Q: What does DFT-r2SCAN give for AgZrHf (space group No. 107)?
A: The formation energy is -0.11 eV/atom.

Task: estimate the DFT-PBEsol result for CdRhIrTi (space group No. 119) (on the lattice of TiIrRhIn).
Answer: lowest optical phonon at the zone centre (negative if imaginary) 126.6 cm⁻¹